{"formula": "α-cristobalite SiO2(101) with 4.9 single silanols per nm²", "case": "band of the O-H stretch of hydrogen-bonded OH bonded to Si (one mode per cell) at the reacting site after the step O-Ru(C5H5)* + HCOOH → O-Ru(O2CH)* + CpH (earlier: RuCp2 binds at O-H and loses Cp as CpH), 1.6 nm² cell", "xc": "PBEsol", "remark": "such values missed their lab check in r2SCAN+rVV10; the product may have lower forms", "harmonic normal-mode frequency [1/cm]": 3243}